Computed values

Calculations on a Zn atom (bonded to 4 O; 3.92 Å from the defect) at an O vacancy (charge 0; the missing O was bonded to 1 In, 2 Ga and 1 Zn; nearest metals Ga at 1.5 Å, Zn at 1.7 Å, Ga at 2.4 Å, In at 2.5 Å and In at 3.5 Å) in amorphous InGaZnO4 generated with a cooling rate of 270 K/ps with DFT-r2SCAN (remark: such values missed their lab check; a learned potential made the glass) yield a quadrupole coupling C_Q of ⁶⁷Zn of -13.0 MHz and a field-gradient asymmetry η of 0.32.

With DFT-r2SCAN, we obtain for cubic Al (aluminum) (space group Fm-3m) (sheared along [-1-12] on (111), cell otherwise free to relax) (remark: past the first instability in r2SCAN) a lowest phonon frequency (over a small supercell's wavevectors without the translations, negative if imaginary, at 17.5% shear strain) of -0.89 THz and a lowest phonon frequency (over a small supercell's wavevectors without the translations, negative if imaginary, at 21% shear strain) of -2.11 THz.

With RPBE//rev-vdW-DF2, we obtain for the reaction acac* + CH3CH2OH* → Hacac* + CH3CH2O* on Rh(111) (Hacac: acetylacetone (enol), acac: acetylacetonate) (remark: a lower minimum lies just before the saddle) an activation barrier from the separately adsorbed reactants of 0.30 eV.

Calculations on an O vacancy (charge +1; the missing O was bonded to 2 In, 1 Ga and 1 Zn; nearest metals Ga at 1.8 Å, Zn at 1.9 Å, In at 2.7 Å, In at 2.8 Å and Zn at 3.3 Å) in amorphous In-Ga-Zn-O (In:Ga:Zn = 2:1:2) with DFT-r2SCAN (remark: not checked against measurements; a learned potential made the glass; this form is never the stable one in HSE06) yield a standard deviation of the whole ESR pattern from In, Ga and H hyperfine splittings of 38.8 mT, a standard deviation of the whole ESR pattern from In, Ga and H hyperfine splittings (without the nucleus that adds most) of 12.2 mT and a participation ratio of the spin (as a share of a cell of about 160 atoms) of 0.059.

Calculations on cubic Ta (tantalum) (space group Im-3m) (stretched along [100] with all other stress components relaxed to a constant 2 GPa hydrostatic tension, stress and strain in excess of their hydrostatic values) with RPBE yield a true tensile stress (at 15% tensile strain) of 11.7 GPa, a true tensile stress (at 16.6% tensile strain) of 11.9 GPa, a true tensile stress (at 17.5% tensile strain) of 11.8 GPa, a true tensile stress (at 18.1% tensile strain) of 11.7 GPa, a true tensile stress (at 18.8% tensile strain) of 11.3 GPa and a true tensile stress (at 20% tensile strain) of 10.5 GPa.

Calculations on N in an interstitial position (N_i) in c-silicon (uncharged, spin magnetic moment 1 μB) with DFT-HSE06 (remark: from a small supercell, whose images affect the defect strongly) yield an on-site force constant of N (softest direction) of 3.9 eV/Å², an on-site force constant of N (intermediate direction) of 25.6 eV/Å² and an on-site force constant of N (stiffest direction) of 32.6 eV/Å².

With HSE06 + Boltzmann transport with a constant mean free path, we obtain for hexagonal ZrOsGe (space group P-62m) (r2SCAN lattice parameters and atomic positions) (remark: the same calculation in r2SCAN missed its lab check; a component's sign depends on the scattering that is assumed; so anisotropic that a polycrystal's value can lie far from the mean) an ordinary weak-field Hall coefficient at 295 K (negative if electron-like) (field along a) of -0.957 ×10⁻¹⁰ m³/C, an ordinary weak-field Hall coefficient at 295 K (negative if electron-like) (field along c) of -20.5 ×10⁻¹⁰ m³/C and an ordinary weak-field Hall coefficient at 295 K (negative if electron-like) (averaged over directions) of -7.47 ×10⁻¹⁰ m³/C.

Calculations on an isolated neutral Be–Kr atom pair (lowest electronic state found, head-on collision, vs. center-of-mass energy) with scalar-relativistic ωB97M-V (remark: not checked against measurements) yield a distance of closest approach (at 1000 eV) of 0.334 Å and a distance of closest approach (at 3000 eV) of 0.1957 Å.

Calculations on SiH2I2(ads) → SiH2I(ads) + I(ads) on Si-terminated NbSi2(10-12) with rev-vdW-DF2 (remark: not checked against measurements; an adsorbate has partly split; a bond is so stretched that an adsorbate may be little more than its pieces) yield a reaction energy (each species adsorbed separately) of -0.83 eV.

Calculations on the reaction C2H5* → CH3CH* + H* on Ru(10-11) with harmonic transition-state theory on rev-vdW-DF2 (remark: this method missed its lab check on barriers) yield a log10 of the forward rate constant in s⁻¹ (200 °C) of 11.4, a log10 of the forward rate constant in s⁻¹ (300 °C) of 11.7, a log10 of the forward rate constant in s⁻¹ (400 °C) of 11.9 and a log10 of the backward rate constant in s⁻¹ (300 °C, per site at unit coverages) of 6.1.

With DFT-PBEsol, we obtain for Ruddlesden-Popper Sr4Ti3O10 with 1 Al and 1 Nb substituting for Ti per 2 formula units (lowest arrangement found, stress-free, space group Cmmm) (remark: not checked against measurements; its symmetry isn't settled; a negative frequency is imaginary) a lowest zone-center optical phonon (34-atom cell, no LO-TO splitting) of -11 cm-1 and a highest zone-center optical phonon (34-atom cell, no LO-TO splitting) of 831 cm-1.

With RPBE-D3//r²SCAN+rVV10, we obtain for InMe3 adsorbed on amorphous SiO2 with 4.1 Si-CH3 per nm² (coverage 0.69 per nm², reacted: split into InC2H6 (on O) and CH3 (on Si), 1 In-C bond opened) (remark: not checked against measurements; one small patch, and a learned potential made the glass; other products may be lower) a reactive adsorption energy from the gas (negative if exothermic) of -1.54 eV.

Calculations on a C atom (in C6H18N3Zr; bonded to 3 H and N; one of 6 alike) of the adsorbed product of the step O-H* + Zr(NMe2)4 → O-Zr(NMe2)3* + HNMe2 on hydroxylated α-Al2O3(0001) termination with 15.3 μ-OH/nm² (coverage 0.73 × 10¹⁴ cm⁻²) with HSE06 ΔSCF on r²SCAN+rVV10 geometries (remark: not checked against measurements; the product may have lower forms) yield a core-level C 1s binding-energy shift (relative to C bonded to 3 H and N in gaseous Zr(NMe2)4) of -1.62 eV.

With r²SCAN+rVV10, we obtain for Ta(NMe2)5 adsorbed on bare Co(0001) (undissociated, 0.68 molecules/nm²) (remark: this method missed its lab check) an adsorption energy (negative if bound) of -1.31 eV.

With rev-vdW-DF2, we obtain for W(cyclo[CCHCHCHCHCH])(C6H6) adsorbed on Si-terminated tetragonal WSi2(112) a net Bader charge on the adsorbate of -0.64 e, a work function change on adsorption (one adsorbate per 1.66 nm²) of -0.66 eV and a highest harmonic wavenumber of the adsorbate of 3096 cm-1.

With DFT-HSE06, we obtain for substitutional Sn on the Ga site plus added H near the a-SiO2/a-InGaZnO4 heterointerface (interface model 2) (6.3 angstroms inside the InGaZnO4 (amorphous) from interface 1) (remark: one site in one model; shallow levels aren't counted) a stable charge across the gap of amorphous InGaZnO4 of 2 e.

With ωB97M-V//PBE0-D3(BJ), we obtain for the gas-phase reaction La(OEt)3 → LaH(OEt)2 + MeCHO (remark: not checked against measurements) a reaction enthalpy at 298 K of 241.2 kJ/mol, a Gibbs energy of reaction at 298 K and 1 bar of 192 kJ/mol, a Gibbs energy of reaction at 500 K and 1 bar of 156 kJ/mol and a Gibbs energy of reaction at 700 K and 1 bar of 118 kJ/mol.

Calculations on tetrakis(dimethylamido)zirconium adsorbed on a full inhibitor layer of bis(dimethylamino)dimethylsilane (bound by SiMe2(NMe2)2 + H* → SiC4H12N* + C2H7N; 2.3 per nm²), less one molecule per cell, on hydroxylated monoclinic ZrO2(-111), with 4.5 bridging OH per nm² (1.33 nm² cell) with transition-state theory on r²SCAN+rVV10 (remark: not checked against measurements; with estimated vibrations) yield a Arrhenius activation energy of molecular desorption (250 °C) of 1.99 eV, a log10 of the prefactor of molecular desorption in s⁻¹ (250 °C) of 25.2, a log10 of the rate constant of molecular desorption in s⁻¹ (150 °C) of 1.5, a log10 of the rate constant of molecular desorption in s⁻¹ (250 °C) of 6.1 and a log10 of the rate constant of molecular desorption in s⁻¹ (350 °C) of 9.1.

With transition-state theory on HSE06-D3(BJ)//r²SCAN+rVV10, we obtain for the etch step (*N)2(*NH)SiF + HF(g) → (*N)2SiF2···*NH2 (HF adding across the Si-N back bond (to *NH); biaxially strained by -4%) on NH2/NH-terminated β-Si3N4(0001) (6.0 NH2/nm², 6.0 NH/nm²) (simulation cell of 1.38 nm²) (remark: r2SCAN+rVV10 missed its lab check on barriers; a lower path may exist) a log10 of the rate of crossing the barrier in s⁻¹ (from the gas at 1 Torr, per free site, 25 °C) of -15.9, a log10 of the rate of crossing the barrier in s⁻¹ (from the gas at 1 Torr, per free site, 250 °C) of -8.1, a log10 of the rate of crossing the barrier in s⁻¹ (from the gas at 1 Torr, per free site, 600 °C) of -3.9, a log10 of the rate constant of crossing the barrier in s⁻¹ (from the adsorbed state, 25 °C) of -13.3, a log10 of the rate constant of crossing the barrier in s⁻¹ (from the adsorbed state, 250 °C) of -2.6 and a log10 of the rate constant of crossing the barrier in s⁻¹ (from the adsorbed state, 600 °C) of 3.1.

With DFT-HSE06, we obtain for Na incorporated on the Y sublattice (NaY) in rhombohedral yttrium oxyfluoride (space group R-3m) (remark: the host's gap may be too narrow) a transition level above valence band (0/-2) of 1.86 eV and a transition level below conduction band (0/-2) of 4.77 eV.

With DFT-r2SCAN, we obtain for an O vacancy near the interface of Si4O5N2 on Si(001) (0.3 Å into the amorphous Si4O5N2 from interface 1, total charge 0, reaction: Si-Si + H2O → Si-OH + H-Si) (remark: one path at one site in one model; an end point may not be fully relaxed; more than one step, with one saddle converged; the path dips below its start; the path dips below its end; only H's modes are counted; not checked against measurements) a zero-point correction to the forward barrier (with hydrogen) of -0.177 eV, a zero-point correction to the forward barrier (with deuterium) of -0.125 eV, a zero-point correction to the reverse barrier (with hydrogen) of -0.115 eV, a zero-point correction to the reverse barrier (with deuterium) of -0.082 eV, a zero-point correction to the reaction energy (with hydrogen) of -0.061 eV and a zero-point correction to the reaction energy (with deuterium) of -0.043 eV.

Calculations on the mean line of the regular Si atoms inside the 4H-SiC in a stack of heterostructure of Al2O3 on 4H-SiC with (0001) substrate orientation with PBEsol on HSE06 geometries (remark: one small model of the interface; the frozen core made Si's shifts 12% too large in test molecules) yield a standard deviation over atoms of the initial-state Si 2p shift of 0.06 eV.

Calculations on Cl in place of Al at the Σ = 5 (310) symmetric tilt grain boundary (tilt axis [001]) in θ-CuAl2 (one solute per 0.91 nm² of boundary area) with DFT-PBEsol (remark: not checked against measurements) yield a Rice-Wang change in the work of separation per solute atom (negative if embrittling) (solute at its most stable site on either fracture surface) of -1.82 eV.

Calculations on hexagonal Sc5Si3 (space group P63/mcm) (r2SCAN lattice parameters and atomic positions) with DFT-HSE06 yield a product ρλ of resistivity and mean free path (constant mean free path, along a) of 35.7 ×10⁻¹⁶ Ω m², a product ρλ of resistivity and mean free path (constant mean free path, along c) of 28.9 ×10⁻¹⁶ Ω m² and a product ρλ of resistivity and mean free path (constant mean free path, from the conductivity's mean over directions) of 33.1 ×10⁻¹⁶ Ω m².

With r²SCAN+rVV10//rev-vdW-DF2, we obtain for the (100) surface of Mo3Al (space group Pm-3n) (outer planes as cut: Mo/AlMo2/Mo/AlMo2 at depths of 0.0/1.2/2.5/3.7 Å) (remark: not checked against measurements) a surface energy (at mid-range chemical potentials) of 3.50 J/m².

Calculations on single K atom on a pristine graphene monolayer without a substrate (adsorbed state, 72-atom supercell of the sheet) with r²SCAN+rVV10 yield a work function (on the atom's side) of 2.22 eV.

Calculations on Pt(MeCp)Me3 adsorbed on bare anatase TiO2(101) (coverage 0.86 per nm², intact) with r²SCAN+rVV10 (remark: not checked against measurements) yield an adsorption energy (negative if bound) of -0.89 eV.

With DFT (LDA), we obtain for orthorhombic Pbca (antipolar) ZrO2 doped with Si at a 3.12% cation-site fraction and made O-deficient by uncompensated vacancies on 3.12% of O sites (relaxed lattice parameters and positions (zero stress), one Zr31SiO62 SQS, no configurational averaging) (remark: not checked against measurements) a shortest edge of the pseudocubic cell of 4.971 Å, a middle edge of the pseudocubic cell of 5.038 Å and a longest edge of the pseudocubic cell of 5.209 Å.

With HSE06 (partly with r²SCAN force constants) + T-matrix and Boltzmann transport, we obtain for Fe incorporated on the C sublattice (FeC) in 3C-silicon carbide (space group F-43m) (zero net charge, vacancy-interstitial-type complex with iron off-center, concentration 1x10^20 cm^-3) (remark: the same calculation in r2SCAN missed its lab check; from a small supercell, whose images affect the defect strongly) a mean phonon-defect scattering rate from the mass change alone (2 THz) of 0.18 ns⁻¹, a mean phonon-defect scattering rate from the mass change alone (3 THz) of 1.1 ns⁻¹, a mean phonon-defect scattering rate from the mass change alone (4 THz) of 4.6 ns⁻¹, a mean phonon-defect scattering rate from the mass change alone (6 THz) of 60 ns⁻¹, a mean phonon-defect scattering rate from the mass change alone (8 THz) of 120 ns⁻¹ and a mean phonon-defect scattering rate from the mass change alone (12 THz) of 45 ns⁻¹.

Calculations on Si-terminated CoSi2(111) slab with adsorbed cyclo[CH(CH2CH3)CH2CH2CH2CH2] with rev-vdW-DF2 (remark: this method missed its lab check on binding energies) yield a harmonic free energy of adsorption at 10 Pa (200 °C) of 0.72 eV, a harmonic free energy of adsorption at 10 Pa (300 °C) of 0.97 eV and a harmonic free energy of adsorption at 10 Pa (400 °C) of 1.22 eV.

Calculations on the gas-phase reaction TaF3 → TaF2 + F with CCSD(T)//PBE0-D3(BJ) (remark: a ground state's spin is unsure) yield a bond dissociation enthalpy at 298 K of 635.4 kJ/mol.

Calculations on the band of the antisymmetric deformation of NH3 bonded to Ga (mixed with the scissor of NH2 bonded to Ga; 6 modes per cell) on GaN(0001) surface with 75% of the surface Ga sites terminated by NH2 and 25% by NH3 (in-plane cell area of 1.0 nm²) with r²SCAN+rVV10 (remark: the slab has an unscreened polarization field) yield a harmonic wavenumber of the band's lowest mode of 1641 cm-1, a harmonic wavenumber of the band's highest mode of 1682 cm-1, a harmonic wavenumber (as seen by a field normal to the surface) of 1661 cm-1 and a harmonic wavenumber (as seen by a field parallel to the surface) of 1671 cm-1.